DFT results

1. alpha-Ga2O3, Al_Ga, charge state 0, defect concentration 1×10²⁰ cm⁻³, T = 300 K, within the RTA: r2SCAN + T-matrix and Boltzmann transport (remark: this method missed its lab check) 50% accumulation frequency of the lattice thermal conductivity 2.6 THz, phonon mean free path at 50% cumulative thermal conductivity 70 nm
2. one Re atom on free-standing monolayer graphene with three missing atoms forming a trivacancy, at its final position after adsorption: r2SCAN+rVV10 atoms-in-molecules (AIM) charge on Re 1.37 e, local magnetic moment on the Re atom from Hirshfeld partitioning 1.31 Bohr magnetons, total magnetic moment 1 Bohr magnetons, d_min(Re–C) 2.03 angstrom
3. CH3CH2CH2CH adsorbed on Si-terminated ZrSi2(021) (axes c < a < b): rev-vdW-DF2 closest C(ads)–Si(surf) contact 1.83 angstrom, closest C(ads)–Zr(surf) contact 2.42 angstrom, longest carbon-carbon bond length in the adsorbate 1.54 angstrom
4. surface decomposition of HCN* to CN* + H* on the Si termination of TaSi2(10-12): optB88-vdW//rev-vdW-DF2 (remark: not checked against measurements; the surface itself rearranges) reaction energy for separately adsorbed reactants and products 0.37 eV
5. single substitutional Mg impurity in the surface plane of Pd(111): RPBE on rescaled rev-vdW-DF2 geometries (remark: the same calculation in rev-vdW-DF2 missed its lab check on pure metals) reaction energy ΔE for host + Mg(s) → Mg-substituted host + Pd(s) -2.00 eV, energy of the impurity at this site relative to the same kind of site 4.5 Å deep (negative means more stable here) 0.14 eV
6. amorphous InGaZnO4 cooled from the melt at 270 K/ps, Ga atom (bonded to 4 O; 3.48 Å from the defect) at an O vacancy holding one H (charge -1; as H on metal; the missing O was bonded to 2 In and 2 Ga; nearest metals Ga at 1.8 Å, Ga at 2.3 Å, In at 2.5 Å, Zn at 3.4 Å and In at 3.5 Å): r²SCAN (remark: such values missed their lab check; a learned potential made the glass; the structure isn't a minimum in HSE06; it may ionize in a larger cell; metals trap two of the electrons, and in HSE06 such forms are almost never as stable as charge +1; includes a lasting rearrangement of the glass) nuclear quadrupole coupling constant C_Q of ⁷¹Ga 21.0 MHz, asymmetry parameter of the nuclear quadrupole interaction 0.73
7. α-quartz SiO2 (P3221), F_O-Sn_Si pair, charge +1, atom: Sn with 4 O at 1.88 to 2.24 Å, part of the defect: PBEsol ΔSCF on r2SCAN geometries (remark: such values missed their lab check, which had only other elements) Sn 3d core-level shift with respect to Sn_Si in the 0 charge state 1.52 eV
8. CH3C(ad) → CH2C(ad) + H(ad) on β-Mo2N(001) (Mo/N-terminated): RPBE//rev-vdW-DF2 (remark: not checked against measurements) reaction energy for separately adsorbed reactants and products -0.11 eV